Computed values

Formula, Case, Method, Remark, Binding energy Eb of the ruthenium 3d5/2 level with respect to the Fermi energy after calibration to one experimental line [eV], Ru 3d5/2 binding energy shift relative to the substrate peak [eV], "Ru 3d5/2 XPS shift due to initial-state effects, measured from the substrate's own peak [eV]", Final-state contribution to the Ru 3d5/2 core-level shift relative to the substrate peak [eV]
bare Ru(0001), "surface Ru atom (bonded to 9 Ru, and to 2 C of the adsorbate; level with the adsorbate-free surface's top heavy atom; one of 2 alike) beside intact adsorbed Ru(EtCp)2, coverage 0.99 per nm²", r2SCAN ΔSCF on r2SCAN+rVV10 geometries, "its lab check passed, but had no case like this; at best metastable, as a reacted form is lower", 279.70, -0.29, -0.25, -0.04